With rMS-RPBEl, we obtain for the titanium gallium carbide Ti6Ga2C (space group P4/mmm) (uniaxial strain ε = +2% along [001]) a density of states within about 0.2 eV of the Fermi energy of 0.979 states/eV per atom.
With mBEEF, we obtain for intermetallic Sr4ZnIn (space group P4/mmm) (uniaxial strain ε = +1.2% along [001]) a density of states within about 0.2 eV of the Fermi energy of 0.801 states/eV per atom.
With DFT-r2SCAN, we obtain for intermetallic MoWAl (space group Fmm2) a density of states within about 0.2 eV of the Fermi energy of 0.721 states/eV per atom.
With DFT-HSE06, we obtain for the zirconium aluminum germanide ZrAl2Ge (space group I4/mmm) a density of states within about 0.2 eV of the Fermi energy of 0.327 states/eV per atom and an average Fermi velocity of 5.960 10⁵ m/s.
With DFT-PBEsol, we obtain for intermetallic CaMgAu2 (space group P4/mmm) (shear strain of +2.4% between the [100] and [001] directions) a density of states within about 0.2 eV of the Fermi energy of 0.397 states/eV per atom, an average Fermi velocity of 8.256 10⁵ m/s, a strain-induced change in total energy of 1.014 meV/atom and a shear stress τ of 0.706 GPa.
Calculations on BaZn4GeSi2 (space group P4/mmm) with DFT-HSE06 yield a density of states within about 0.2 eV of the Fermi energy of 0.131 states/eV per atom.
Calculations on YCoAl2 (space group Cmcm) with HISS yield a density of states within about 0.2 eV of the Fermi energy of 0.477 states/eV per atom.
Calculations on Nb (space group Fddd) with vdW-DF-cx yield a density of states within about 0.2 eV of the Fermi energy of 1.118 states/eV per atom and an average Fermi velocity of 5.656 10⁵ m/s.
With WC, we obtain for intermetallic Ag5Sn (space group P-62m) a density of states within about 0.2 eV of the Fermi energy of 0.320 states/eV per atom.
Calculations on NiMgGe (space group P4/nmm) with DFT-HSE06 yield a density of states within about 0.2 eV of the Fermi energy of 0.435 states/eV per atom.
Calculations on intermetallic LaPt4Al3 (space group R-3m) (+1.5% (11-20) biaxial strain) with DFT-HSE06 yield a density of states within about 0.2 eV of the Fermi energy of 0.232 states/eV per atom, a strain-induced change in total energy of 4.988 meV/atom and a mean biaxial stress (tension positive) of 2.931 GPa.
Calculations on intermetallic Pd4Mo (space group R-3m) (constrained to the Ta4Mo lattice) with DFT-HSE06 yield a density of states within about 0.2 eV of the Fermi energy of 0.551 states/eV per atom.
With r2SCAN+rVV10, we obtain for BaAl2AuZn (space group I4mm) a density of states within about 0.2 eV of the Fermi energy of 0.480 states/eV per atom.
Calculations on Cu6AlGe (space group P-6m2) with DFT-HSE06 yield a density of states within about 0.2 eV of the Fermi energy of 0.244 states/eV per atom.
With r2SCAN+SOC, we obtain for intermetallic NbRh2Cu (space group P4/mmm) (constrained to the ZrRh2Cu lattice) a density of states within about 0.2 eV of the Fermi energy of 0.266 states/eV per atom and an average Fermi velocity of 4.791 10⁵ m/s.
With DFT (LDA), we obtain for intermetallic HfGaAl2 (space group P4/mmm) a density of states within about 0.2 eV of the Fermi energy of 0.436 states/eV per atom, an unscreened plasma energy averaged over polarisation directions of 7.368 eV, an in-plane Drude plasma frequency of 7.338 eV, an intraband plasma energy for polarisation parallel to the c axis of 7.428 eV, a direction-averaged resistivity scaling figure of merit (ρ0λ) of 8.678 10⁻¹⁶ Ω m² and a resistivity–mean free path product in the basal plane of 8.708 10⁻¹⁶ Ω m².
With HSE06+D3(BJ), we obtain for 3R-NbS2 (shear strain of +0.75% between the [11-20] and [1-100] directions) a density of states within about 0.2 eV of the Fermi energy of 0.698 states/eV per atom, an average Fermi velocity of 3.002 10⁵ m/s, a strain-induced change in total energy of 0.214 meV/atom and a shear stress τ of 0.517 GPa.
Calculations on the cobalt molybdenum nitride CoMoN2 (space group P63/mmc) with WC yield a density of states within about 0.2 eV of the Fermi energy of 0.699 states/eV per atom, a spin polarisation near the Fermi level of -76.97 % and a highest spin magnetic moment among all atomic sites of 2.379 Bohr magnetons.
With DFT (LDA), we obtain for intermetallic AgCu (space group Amm2) a density of states within about 0.2 eV of the Fermi energy of 0.325 states/eV per atom.
Calculations on intermetallic WNb (space group Fd-3m) (constrained to the TaNb lattice) with DFT-HSE06 yield a density of states within about 0.2 eV of the Fermi energy of 0.746 states/eV per atom and an average Fermi velocity of 6.504 10⁵ m/s.
With DFT-r2SCAN, we obtain for the cobalt silicide CoSi (space group P63/mmc) a density of states within about 0.2 eV of the Fermi energy of 0.485 states/eV per atom, an average Fermi velocity of 5.630 10⁵ m/s and a total-energy difference E − E_P213 of 275.5 meV/atom.
Calculations on intermetallic Co2AgAl (space group P3m1) (uniaxial strain ε = +2% along [1-100]) with AM05 yield a density of states within about 0.2 eV of the Fermi energy of 0.818 states/eV per atom, an average Fermi velocity of 2.899 10⁵ m/s, a spin polarisation near the Fermi level of -50.05 % and a highest spin magnetic moment among all atomic sites of 1.814 Bohr magnetons.
Calculations on ordered Si0.5Sn0.5 (space group Pmna) with TM yield a density of states within about 0.2 eV of the Fermi energy of 0.083 states/eV per atom.
With DFT-HSE06, we obtain for intermetallic RhNi2Sn (space group P4/mmm) a density of states within about 0.2 eV of the Fermi energy of 0.254 states/eV per atom, a spin polarisation near the Fermi level of -34.73 % and a highest spin magnetic moment among all atomic sites of 0.684 Bohr magnetons.